First-principles data

a-InGaZnO$_4$ (6.9 OH/nm²), reaction Ru(tmm)(CO)3 → Ru(tmm)(CO)2* + CO (Ru(tmm)(CO)3 = tricarbonyl(trimethylenemethane)ruthenium) at a full inhibitor layer of (dimethylamino)trimethylsilane (bound by SiMe3(NMe2) + H* → SiC3H9* + C2H7N; 3.4 per nm²), less one molecule per cell,, cell footprint 1.16 nm², gas pressure set to 10 Pa / transition-state theory on r2SCAN+rVV10 (remark: not checked against measurements; from a constrained structure, not a true saddle; one patch of a glass that a learned potential made; the slab has a lower form; with estimated vibrations) / log₁₀ of the net reaction rate per surface site (s⁻¹) at 150 °C, side reactions ignored -22.9 / log₁₀ of the net reaction rate per surface site (s⁻¹) at 250 °C, side reactions ignored -18.7 / log₁₀ of the net reaction rate per surface site (s⁻¹) at 350 °C, side reactions ignored -15.7
wurtzite GaN with 4.17% Er on the cation sublattice, zero stress, one Ga$_{46}$Er$_2$N$_{48}$ special quasirandom structure (SQS), single-domain / r2SCAN+rVV10 (remark: this method missed its lab check) / d33 3.4 pm/V / d31 -1.7 pm/V / d15 -3.5 pm/V / d$_{33}$,f of a substrate-clamped film along the c axis 2.40 pm/V
wurtzite GaN, Re$_\text{Ga}$, spin-polarized, total moment 1 μB at charge state +3 and 2 μB at charge state +2 / DD-r2SCAN (remark: such values missed their lab check) / relaxation energy in charge state +3, from the equilibrium geometry of charge state +2 0.62 eV / Huang–Rhys factor S for relaxation in charge state +3 from the geometry of charge state +2 11 / effective vibrational quantum ħΩ at charge +3 along the generalized coordinate Q between charge states +3 and +2 50 meV / relaxation energy in charge state +2, from the equilibrium geometry of charge state +3 0.64 eV / Huang–Rhys factor S for relaxation in charge state +2 from the geometry of charge state +3 11 / effective vibrational quantum ħΩ at charge +2 along the generalized coordinate Q between charge states +3 and +2 51 meV
the gas-phase ligand exchange MoO2(acac)2 + Si2H6 → MoH(O)2(acac) + CH3C(O)CHC(CH3)OSiH2SiH3, acac: acetylacetonate / r2SCAN-D4//ωB97X-D3(BJ) (remark: not checked against measurements) / enthalpy of reaction at 298 K 101.3 kJ/mol
CH$_4$* on Ir(111) / rev-vdW-DF2 (remark: this method missed its lab check on binding energies) / adsorption free energy in the harmonic approximation at 200 °C and 10 Pa 0.67 eV / adsorption free energy in the harmonic approximation at 300 °C and 10 Pa 0.82 eV / adsorption free energy in the harmonic approximation at 400 °C and 10 Pa 0.97 eV
amorphous oxide with a metal composition of In:Ga:Zn = 1:3:6, In atom (with a share of the trapped electrons; neighbours O at 2.09, 2.18, 2.32, 2.57 and 2.61 Å; nearest metal Zn at 2.78 Å; 1.91 Å from the defect) at an O vacancy (charge 0; the missing O was bonded to 1 In and 2 Zn; nearest metals Zn at 1.6 Å, Zn at 1.7 Å, In at 1.9 Å, Zn at 3.0 Å and Zn at 3.0 Å) / DFT (r2SCAN) (remark: such values missed their lab check, which had only other elements; a learned potential made the glass) / ¹¹⁵In quadrupolar coupling constant C_Q -314 MHz / asymmetry parameter of the nuclear quadrupole interaction 0.43
a 3-atom Fe cluster on bare TiN(111), ending in Ti, lowest form found, unreacted with the surface / DFT (PBEsol) (remark: the same calculation in r2SCAN+rVV10 missed its lab check; the slab's magnetism may be an artefact) / cluster binding energy per atom vs. separated adatoms on the surface (positive = bound) 0.30 eV / single-atom removal energy, referenced to an isolated adatom on the surface 0.54 eV / E$_{form}$ per atom (vs. bulk metal) 0.67 eV / binding energy per atom relative to free atoms (positive = bound) 4.99 eV
SnO2 (P42/mnm) with As on 6.25% of the Sn sites (1.7×10²¹ cm⁻³), periodic array of neutral dopants, at the undoped r2SCAN lattice, no spin-orbit coupling / TASK on r2SCAN geometries (remark: not checked against measurements; the mass is rough, as the band is strongly mixed) / v$_{doped}$/v$_{undoped}$ (band velocity at the Fermi surface, supercell folding corrected) 0.96
rhenium substituting for tungsten next to one hydrogen adatom in free-standing monolayer 2H-WSe$_2$ / hybrid DFT (HSE06) (remark: the same atoms are lower as another defect; a hybrid suits the metal reservoir poorly; not checked against measurements) / formation energy when neutral (from hcp Re, H2 gas and bcc W) 2.51 eV
superlattice of alternating (001) layers of anatase TiO$_2$ and GeO$_2$, 3 + 1 cation planes per period, cell relaxed to zero stress, P$\bar{4}$m2 / r2SCAN+rVV10 (remark: not checked against measurements) / normalized projection of the VBM onto O atoms 0.96 / Ti-projected weight of the conduction band edge 0.98
the reaction CN* → C* + N* on Hf/N-terminated HfN(100) / harmonic transition-state theory on r2SCAN+rVV10//rev-vdW-DF2 (remark: the same calculation in rev-vdW-DF2 missed its lab check on barriers; the program warned about an electronic state; a much lower path may exist) / log10 k$_{fwd}$ (s⁻¹) at 200 °C -23.3 / log10 k$_{fwd}$ (s⁻¹) at 300 °C -17.1 / log10 k$_{fwd}$ (s⁻¹) at 400 °C -12.8 / log10(k$_{rev}$/s⁻¹) at 300 °C, per site at unit coverages 2.6
clean Si(100)-p(2×2) with buckled dimers, C atom (in C2H6Al; bonded to 3 H and Al; one of 2 alike) of reacted AlMe3 (split into C2H6Al (on Si) and CH3 (on Si)), at a coverage of 0.85/nm² / r2SCAN ΔSCF on r2SCAN+rVV10 geometries (remark: not checked against measurements; other products may be lower) / ΔE$_B$(C 1s) relative to gaseous Me3Al (reference C bound to 3 H and Al) -1.39 eV / ΔBE_initial(C 1s) vs. C bonded to 3 H and Al in AlMe3(g) 0.32 eV / final-state (screening) part of the C 1s shift (relative to C bonded to 3 H and Al in gaseous AlMe3) -1.71 eV
BF$_3$(a) → BF$_2$(a) + F(a) on the Rh(111) facet / r2SCAN+rVV10//rev-vdW-DF2 (remark: the same calculation in rev-vdW-DF2 missed its lab check; the slab's lower magnetic state isn't used) / E$_a$ from the adsorbed reactant 0.94 eV / transition-state level on the energy profile, with the gas-phase reactant as zero 0.60 eV
the gas-phase dissociation SiH2(CO)⁺ → SiH2 + CO⁺ / ωB97M-V//ωB97X-D3(BJ) (remark: not checked against measurements) / dissociation energy (T = 0 K) 6.69 eV
gas-phase reaction Mo(CO)5(thf) → Mo(CO)5 + THF, thf: tetrahydrofuran / CCSD(T)//PBE0-D3(BJ) / bond dissociation enthalpy at 298 K 111.3 kJ/mol
gas-phase ion-pair formation e⁻ + MgH(NHMe) → Mg(NHMe)⁺ + H⁻ + e⁻ / CCSD(T)//ωB97X-D3(BJ) (remark: not checked against measurements) / thermochemical threshold at 0 K 9.26 eV
perovskite phase of SrHfO$_3$, coherent (110) layer, biaxial misfit strain u$_m$ = -2%, single Pnma domain, pseudo-cubic axes ordered a ≤ b, strain-clamped response at 0 K / r2SCAN+rVV10 with PBEsol's Born charges and ε∞ (remark: not checked against measurements) / out-of-plane differential permittivity averaged over fields from −1 to +1 MV/cm 27.9 / out-of-plane polarization change ΔP$_⊥$ under an applied field of 1 MV/cm 2.38 μC/cm2 / out-of-plane energy storage density at 1 MV/cm 1.20 J/cm³
a-SiO$_2$ (4.1 OH/nm²), reaction O-H* + RuO4 → O-RuO3(OH)* at a full inhibitor layer of butyltrihydroxysilane (bound by Si(nBu)(OH)3 + H* → SiC4H11O2* + H2O; 2.8 per nm²), supercell area of 1.45 nm² / r2SCAN+rVV10 (remark: one patch of a glass that a learned potential made; the slab has a lower form) / q$_{Bader}$ of the reacting H atom at the transition state 0.65 e / q$_{Bader}$ of the reacting Ru atom at the transition state 2.43 e
Al(N(CH3)2)2(iPr-amd) adsorbed on Al-terminated θ-CuAl2(001), iPr-amd: N,N'-diisopropylacetamidinate / detailed balance with unit sticking on r2SCAN+rVV10//rev-vdW-DF2 (remark: the same calculation in rev-vdW-DF2 missed its lab check on binding energies) / log10 of the desorption rate constant in s⁻¹ at 200 °C -2.4 / log10 of the desorption rate constant in s⁻¹ at 300 °C 1.9 / log10 of the desorption rate constant in s⁻¹ at 400 °C 4.9
bare tetragonal W2N(001), of the β-Mo2N type, surface W atom (bonded to 2 N; 0.4 Å below the surface's top heavy atom; one of 8 alike) / RPBE ΔSCF on r2SCAN+rVV10 geometries (remark: its lab check passed, but had no case like this; the surface is metastable, as it has a lower form) / W 4f7/2 core-level shift with respect to the substrate line -0.27 eV
Cu (Fm$\bar{3}$m), Be$_\text{Cu}$ / DFT (r2SCAN) / point-defect relaxation volume from a 216-site supercell calculation -3.0 Å³ / shortest defect–Cu distance 2.49 Å / Bader charge of the Be defect atom 1.26 e
gaseous SnMe3(dmae), name: (2-dimethylaminoethoxo)trimethyltin / ωB97X-D3(BJ) / stockholder (Hirshfeld) charge on Sn 0.57 e / Hirshfeld charge on each CH3 ligand -0.12 e / Hirshfeld charge on the 2-dimethylaminoethoxo ligand -0.20 e
a free-standing (001) film of 6 cation layers cut from polar orthorhombic (Pca21) HfO2, polar axis c, at +3% biaxial strain, with 1 × (OH⁻ added on the positive face and H⁺ added on the negative face) per 28 Å² cell / r2SCAN+rVV10 (remark: not checked against measurements) / bulk stress σ$_{xx}$ at the same strain (x along the 5.17 Å in-plane cell edge, tension positive) 13.54 GPa / in-plane stress perpendicular to the 5.17 Å cell edge in the bulk crystal at the same strain (tensile positive) 11.88 GPa / absolute in-plane shear stress of the equally strained bulk along the 5.17 Å lattice vector 0.01 GPa / surface excess stress parallel to the cell edge of length 5.17 Å (positive values indicate tension) 0.80 N/m / surface stress ⊥ 5.17 Å cell edge (+ tensile, − compressive) -0.29 N/m / magnitude of the surface shear stress along the 5.17 Å cell edge 2.64 N/m
the CsCl-type NiAl(110) / C11b MoSi2(110) junction, listed from the bottom up, matched at 8:5 surface cells, strained by up to 1.7%, each crystal's close-packed rows turned from the last one's by 24° / DFT (r2SCAN) (remark: this method missed its lab check; an idealized interface) / interfacial work of adhesion between the NiAl underlayer and the MoSi$_2$ overlayer 3.01 J/m^2